DFT results

With r²SCAN molecular dynamics, we obtain for one impact of a neutral 14.3 eV Xe atom on bare Pt(111) surface (approach at 45° from perpendicular, extrapolated incoming path passing two first-layer Pt atoms at 1.31 and 1.61 Å, target temperature 0 K, depth increasing inward from the highest host atom) (remark: one trajectory, not a mean) a shortest projectile–atom distance in the 1.3 fs snapshot of 4.44 angstrom, a shortest projectile–atom distance in the 16.5 fs snapshot of 3.85 angstrom, a shortest projectile–atom distance in the 30.6 fs snapshot of 3.34 angstrom, a shortest projectile–atom distance in the 44.7 fs snapshot of 2.89 angstrom, a shortest projectile–atom distance in the 59 fs snapshot of 2.53 angstrom and a shortest projectile–atom distance in the 73.9 fs snapshot of 2.36 angstrom.
With r²SCAN molecular dynamics, we obtain for one impact of a neutral 15 eV He atom on bare W(100) surface (0° off-normal, 0 K slab, initial line of flight 0.70 Å from W in the top layer and 1.57 Å from W at z = 1.5 Å, depth z positive into the slab from the outermost host atom) (remark: one trajectory, not a mean) a shortest projectile–atom distance in the 0.5 fs snapshot of 3.49 angstrom, a shortest projectile–atom distance in the 2.9 fs snapshot of 2.86 angstrom, a shortest projectile–atom distance in the 5.3 fs snapshot of 2.24 angstrom, a shortest projectile–atom distance in the 7.8 fs snapshot of 1.63 angstrom, a shortest projectile–atom distance in the 11.1 fs snapshot of 1.18 angstrom and a shortest projectile–atom distance in the 14 fs snapshot of 1.65 angstrom.